First-principles data

compound; system; method; remark; core-level S 2p3/2 binding energy (from the Fermi level, calibrated to one measured line) [eV]
bare Rh(111); S atom (bonded to 2 C, and to Rh of the surface) of intact adsorbed thiophene, coverage 1.01 per nm²; r²SCAN ΔSCF on r²SCAN+rVV10 geometries; "its lab check passed, but had no case like this; at best metastable, as a reacted form is lower"; 163.58